Calculated properties

## tetragonal SrTiO3(001) with a SrO top layer, initially bare, after 5.0 HBr per nm² are adsorbed, reaction HBr(g) → HBr(surface, split or whole), 1.21 nm² cell
RPBE//r²SCAN+rVV10 results
remark: not checked against measurements; a rebuilt layer, which a real surface needn't reach
mean reaction energy between zero coverage and this coverage: -1.77 eV
average reaction energy from 2.5 per nm² to this coverage: -1.48 eV

## amorphous 1:3:2 indium-gallium-zinc oxide, Zn atom (neighbours O at 1.95, 1.99 and 2.19 Å; H at 1.57 Å; nearest metal Ga at 2.84 Å; 1.57 Å from the defect) at an O vacancy holding one H (charge -1; as H on metal; the missing O was bonded to 2 Ga and 1 Zn; nearest metals Ga at 1.5 Å, Ga at 1.6 Å, Zn at 2.0 Å, Ga at 3.5 Å and Zn at 3.5 Å)
HSE06 ΔSCF on r²SCAN geometries results
remark: not checked against measurements; a learned potential made the glass; metals trap two of the electrons, and in HSE06 such forms are almost never as stable as charge +1; without the cell's charged background, about 0.2 eV higher per unit of positive charge
Zn 2p core-level binding energy shift relative to the Zn average in the defect-free film: -0.13 eV

## α-cristobalite SiO2(101) with a single-silanol surface concentration of 4.9 × 10¹⁴ cm⁻², reaction O-AlEt2* + H2 → O-AlHEt* + C2H6 (co-reactant's ligand exchange; following O-H* + AlEt3 → O-AlEt2* + C2H6; the grafted Al is bonded to one O and one OH of the surface), 1.63 nm² cell
HSE06-D3(BJ)//r²SCAN+rVV10 with a CCSD(T) cluster correction results
remark: not checked against measurements; includes a rearrangement after desorption
ΔE for desorption of the volatile product: -0.40 eV

## first transition state in the aqueous oxidation of the Ge-Si bond of Ge(SiH3)3-SiH3 (a cluster model of SiGe) by H2O2 with HF, 3 further explicit waters, etchant at 1 mol/L, its parts already together, multistep oxidation; at this point: Si-O forms and 2 H transfers
B3LYP-D4/C-PCM results
distance between the central Ge and the leaving Si: 2.418 Å
magnitude of the imaginary frequency ν‡: 521 cm^-1

## glassy Al2SiO5, one Ne atom, at one cell's lowest site, centred 2.95 Å from the nearest atom of the undisturbed glass, closest contact Ne to O 2.98 Å
PBE0-D3(BJ) on r²SCAN+rVV10 geometries results
remark: not checked against measurements; a learned potential made the glass; bonds of the glass change
E_sol (vs. free gas, < 0 if bound): -0.08 eV

## thermal ALD of Ni on Ni(111) from Ni(CH2CHCH2)Cp, then HI, then H2, doses: 10 Pa for 2 s then 100 Pa for 10 s then 100 Pa for 10 s, with 5 s purges
a mean-field microkinetic model on rev-vdW-DF2 (worse than guessing on published processes) results
remark: this model missed its lab check; the model has no sink for the precursor's carbon, so any that stays limits growth; no growth of Ni, with solid C favoured; that may be false, as this functional puts deposition too far uphill
net per-cycle Ni growth at 100 °C: 0.092 atoms/nm²

## cassiterite (tin dioxide), pair made of a substitutional indium impurity at the tin site and a substitutional indium impurity at the tin site, charge -1, spin 1/2, about Cs symmetry, nucleus: Sn with 6 O at 2.05 to 2.08 Å, 4.76 Å from the atom with the most spin, mean of 2 alike
HSE results
∫(ρ↑ − ρ↓) dV over the atom's Voronoi cell: 0.000 electrons
d-orbital spin population in the atom's PAW sphere: 0.001 electrons

## bixbyite indium oxide, pair made of a substitutional gallium impurity at the indium site and a substitutional zinc impurity at the indium site, charge 0, spin 1/2, on the In site with 6 O at a mean 2.18 Å and the In site with 6 O at a mean 2.19 Å, about C1 symmetry, nucleus: In with 6 O at 2.13 to 2.31 Å, 2.31 Å from the atom with the most spin
r²SCAN on HSE06 geometries results
remark: a lower, rearranged state exists
¹¹⁵In nuclear quadrupole coupling constant: 162 MHz
∫(ρ↑ − ρ↓) dV over the atom's Voronoi cell: -0.005 electrons